Simulation summary

| Compound | Symmetry | System | Functional | Remark | Photon energy at α = 1 × 10⁴ cm⁻¹ [eV] |
|---|---|---|---|---|---|
| SbSCl | P21/m | - | an independent-particle absorption spectrum (r2SCAN+D4, shifted to HSE06's gap) | by direct transitions alone, 0.23 eV above the indirect gap | 2.49 |
| MgIn2SnP4 | I-4 | gap: G0W0, wavelength: 589, thickness: 500 | r2SCAN+rVV10 with independent particles and G0W0's gap, where absorption reaches 1 per μm | - | 1.77 |
| LiCuIn2O4 | P-3m1 | - | r2SCAN with independent particles and HSE06's gap, where absorption reaches 1 per μm | by direct transitions alone, 2.31 eV above the indirect gap | 4.10 |
| Ba3BeO3Te | P63/mmc | - | r2SCAN with independent particles and HSE06's gap, where absorption reaches 1 per μm | - | 4.12 |
| Li2Br3O2(ClO2) | P1 | gap: HSE06, wavelength: 589, thickness: 500 | r2SCAN+rVV10 with independent particles and HSE06's gap, where absorption reaches 1 per μm | - | 3.00 |
| In2O2IBr | Pmm2 | - | r2SCAN+rVV10 with independent particles and r2SCAN+rVV10's gap, where absorption reaches 1 per μm | by direct transitions alone, 0.66 eV above the indirect gap | 2.10 |
| MgCl2 | P-31m | gap: HSE06, wavelength: 589, thickness: 500 | r2SCAN with independent particles and HSE06's gap, where absorption reaches 1 per μm | - | 6.13 |
| InNbO4 | P2/c | - | r2SCAN with independent particles and G0W0's gap, where absorption reaches 1 per μm | by direct transitions alone, 0.17 eV above the indirect gap | 5.17 |
| InSn2I5 | I4/mcm | - | r2SCAN+rVV10 with independent particles and HSE06's gap, where absorption reaches 1 per μm | by direct transitions alone, 0.52 eV above the indirect gap | 2.35 |
| AuSiP | R3m | - | r2SCAN+rVV10 with independent particles and HSE06's gap, where absorption reaches 1 per μm | by direct transitions alone, 0.20 eV above the indirect gap | 1.58 |
| BiSeBr | Pnma | - | r2SCAN+rVV10 with independent particles and r2SCAN+rVV10's gap, where absorption reaches 1 per μm | by direct transitions alone, 0.40 eV above the indirect gap | 2.07 |
| BaHgTeSe | Cmc21 | - | r2SCAN with independent particles and vdW-DF-cx's gap, where absorption reaches 1 per μm | by direct transitions alone, 0.05 eV above the indirect gap | 0.82 |
| LaAgCdP2 | P3m1 | gap: HSE06, wavelength: 589, thickness: 500 | r2SCAN+rVV10 with independent particles and HSE06's gap, where absorption reaches 1 per μm | by direct transitions alone, 0.50 eV above the indirect gap | 1.65 |
| BaHgOTe | Cmc21 | - | r2SCAN with independent particles and vdW-DF-cx's gap, where absorption reaches 1 per μm | - | 0.75 |
| MoSi2P2Te2 | P-6m2 | - | r2SCAN+rVV10 with independent particles and HSE06's gap, where absorption reaches 1 per μm | by direct transitions alone, 0.72 eV above the indirect gap | 1.55 |
| CdSb2Br2 | P-3m1 | - | r2SCAN with independent particles and rev-vdW-DF2's gap, where absorption reaches 1 per μm | 0.42 eV above the gap | 0.84 |